Na₂Se₄ZnZr (Cm)
functional: r²SCAN+rVV10
modulus of rigidity (G): 11 GPa
Young's modulus: 30 GPa

potassium monosilicide (P4̄3n)
functional: HSE06
ΔE_f: -0.1 eV/atom

AsO₇RbSi₂ (P4₂/m)
functional: r²SCAN+rVV10
mean atomic volume: 17 Å3/atom

Hf₂TiW₃ (P6₃/mmc)
functional: r²SCAN
modulus of rigidity (G): 59 GPa
Young's modulus: 162 GPa

C₂KO₆Sc (R3̄)
functional: evGW0 from r²SCAN
evGW0 direct band gap: 8.16 eV

mercuric selenide (P3̄m1)
functional: r²SCAN+rVV10
ΔE_f: -0.1 eV/atom
experimental value: HgSe (sphalerite, F-43m): formation enthalpy = -59.413 kJ/mol, or -0.30789 eV/atom (298 K)

Cu₂Ni₃Pt₁₃ (P3̄1m), (0001) face
functional: RPBE
RPBE-calculated oxygen adsorption energy ΔE_O*: 1.93 eV
RPBE E_ad(OH): 1.18 eV
energy of adsorption of O minus that of OH using the Hammer–Hansen–Nørskov revised PBE (RPBE) functional: 0.75 eV

zinc tin diphosphide (Pmc2₁), neutral zinc vacancy (V_Zn), Zn-rich
functional: r²SCAN
E_form: 3.2 eV

Cu₂Ru₄Ta₃ (I4/mmm)
functional: r²SCAN
mean atomic volume: 15 Å3/atom

Ba₂CdO₅Sn (Ima2)
functional: r²SCAN
ΔE_f: -2.2 eV/atom

Na₆O₈Se (P2₁/m), no spin
functional: r²SCAN
crystal density: 2.69 g/cc
cohesive energy per atom: 3.39 eV/atom

W2NiOsB2 (Pmn21)
functional: r²SCAN
bulk elastic modulus: 348 GPa

Sr4Co3TeO12 (R-3)
functional: r²SCAN+U
total magnetic moment per atom: 0.0 μB per atom

Al₂DyLaO₆ (Pmn2₁)
functional: SCAN
crystal density: 7.14 g/cc

LaSe2 (P21/c)
functional: r²SCAN
total magnetic moment per atom: 0.0 μB per atom

chalcopyrite GaInSb₂
functional: r²SCAN
mean atomic volume: 32 Å3/atom

LiAg3Ti2O6 (C2/m)
functional: r²SCAN
total magnetic moment per atom: 0.0 μB per atom

As₂GeTe₄ (R3̄m)
functional: r²SCAN+D4
crystal density: 6.29 g/cc
energy relative to competing phases: 32 meV per atom
experimental value: density = 6.26 g/cm³ (trigonal, X-ray density)

AsSSeSiZr₂ (P4̄m2)
functional: LDA
computed electronic band gap: 0.0 eV

Cs12Ag5CuSnTa5Te20Se4 (F222)
functional: r²SCAN+rVV10
bulk elastic modulus: 16 GPa

AlF₇Hf (Pnma), (110) face
functional: r²SCAN
ionization potential (IP): 10.2 eV

AgO₄V (C2/c)
functional: r²SCAN+U
crystal density: 3.79 g/cc
energy relative to competing phases: 127 meV per atom

Ta2N (P-31m)
functional: r²SCAN, harmonic
min ω_opt(Γ) (r2SCAN, < 0 if imaginary): 114 cm⁻¹
highest Γ-point phonon frequency without LO-TO splitting (r2SCAN): 618 cm⁻¹
ω_min at cell-doubling q-points (r2SCAN, negative if imaginary): 61 cm⁻¹
r²SCAN minimum phonon frequency (negative if imaginary, otherwise set to 0): 0 cm⁻¹
ω_max (r2SCAN): 631 cm⁻¹
average phonon frequency (r2SCAN): 296 cm⁻¹

Sr2SiO4 (Pnma)
functional: r²SCAN
crystal density: 3.96 g/cc
energy relative to competing phases: 52 meV per atom
cohesive energy per atom: 6.03 eV/atom
experimental value: density = 4.5 g/cm³ (orthorhombic, 298 K)

Au₂Rh₃Zr (P3̄m1)
functional: r²SCAN
total magnetic moment per atom: 0.0 μB per atom

K(H2S)(SeH) (Cm)
functional: HSE06
ΔE_f: -0.5 eV/atom

GeO₈Ti₃ (P4̄m2)
functional: r²SCAN+U
total magnetic moment per atom: 0.0 μB per atom

Pt₂Si₂Sr (P4/nmm)
functional: r²SCAN
total magnetic moment per atom: 0.0 μB per atom

BeLi₃Na₃S₄ (P6₃mc)
functional: HSE06
computed electronic band gap: 4.5 eV

CdLa₃LiO₆ (R3̄c)
functional: r²SCAN0
computed smallest direct gap: 5.65 eV
crystal density: 7.13 g/cc
energy relative to competing phases: 13 meV per atom

AuNPd₃ (Pm3̄m)
functional: r²SCAN
mean atomic volume: 14 Å3/atom

RhIr4 (I4/m)
functional: r²SCAN
mean atomic volume: 14 Å3/atom